DFT results

At the DFT (PBEsol) level, Hf0.75Zr0.25O2 (polar orthorhombic Pca2₁) doped with Sc on 6.25% of the cation sublattice and charge-balanced by vacancies on 1.56% of O sites (stress-free, one quasi-random Hf23Zr7Sc2O63 cell, uniform polarization reversal with the polar and spacer layers swapping roles) (remark: not checked against measurements; another path to the same state is lower) shows a ferroelectric switching barrier of 100.3 meV per formula unit. At the DFT (PBEsol) level, gallium- and gadolinium-codoped wurtzite AlN, with 12.5% and 12.5% of cation sites occupied, respectively (stress-free, one quasi-random Al36Ga6Gd6N48 cell, lowest unconstrained path found for polarization reversal in 48 formula units) (remark: not checked against measurements) shows a ferroelectric switching barrier of 69.0 meV per formula unit. According to DFT (r2SCAN), the polar Pca2₁ phase of ZrO2 with 6.25 cat.% Al and H on 3.12% of anion sites (stress-free, one quasi-random Zr30Al2O62H2 cell, uniform polarization reversal through the tetragonal structure) (remark: not checked against measurements) has a ferroelectric switching barrier of 42.0 meV per formula unit, a relative energy of the reversed state (initial state = 0, dopants not redistributed) of 34.3 meV per formula unit and a spontaneous polarisation along c, taken as half the switched charge of 45.8 μC/cm2. At the HSE06 on r2SCAN+rVV10 geometries level, zinc- and molybdenum-codoped wurtzite AlN, with 25% and 8.33% of cation sites occupied, respectively (stress-free, one quasi-random Al32Zn12Mo4N48 cell, lowest unconstrained path found for polarization reversal in 48 formula units) (remark: not checked against measurements; an electronic state is unsure; a structure has almost no gap, so the k-mesh may be too coarse) shows a ferroelectric switching barrier of 83.8 meV per formula unit. According to DFT (r2SCAN), w-Al0.67Sc0.33N with 2.08% P on the anion sublattice (stress-free, one quasi-random Al32Sc16PN47 cell, lowest unconstrained path found for polarization reversal in 48 formula units) (remark: not checked against measurements) has a ferroelectric switching barrier of 56.2 meV per formula unit. At the DFT (r2SCAN) level, polar orthorhombic ZrO2 (space group Pca2_1) with 3.12% of the cations replaced by Sc and 3.12% by V (stress-free, one quasi-random Zr30ScVO64 cell, uniform polarization reversal through the tetragonal structure) (remark: not checked against measurements; probably an upper bound) shows a ferroelectric switching barrier of 24.3 meV per formula unit. According to DFT (LDA), HfO2 (polar orthorhombic Pca2₁) doped with Ag on 6.25% of the cation sublattice and charge-balanced by vacancies on 4.69% of O sites (stress-free, one quasi-random Hf30Ag2O61 cell, lowest unconstrained path found for polarization reversal in 32 formula units) (remark: not checked against measurements) has a ferroelectric switching barrier of 17.6 meV per formula unit. According to DFT (PBEsol), polar orthorhombic (Pca21) ZrO2 with Sn on 6.25% of the cation sites ((001) film at 0% biaxial strain, one quasi-random Zr30Sn2O64 cell, lowest unconstrained path found for polarization reversal in 32 formula units) (remark: not checked against measurements) has a ferroelectric switching barrier of 35.0 meV per formula unit.